Simulation summary

When an adlayer of atomic N on Al-terminated Al3Ti(110) (1.4 nm² cell) is calculated with optB88-vdW//rev-vdW-DF2 (remark: not checked against measurements), the E_form per adsorbate (mean, 0.7 nm⁻², N2(g) reference) is -1.47 eV. When Li on Si's site in TiSi2 (Fddd) is calculated with r²SCAN, the Bader charge on Li is 0.83 e, the atomic magnetic moment of lithium is 0.0 Bohr magnetons, the relaxation volume is 4.3 Å3, the nearest Li–Si separation is 2.54 Å and the nearest Li–Ti separation is 2.61 Å.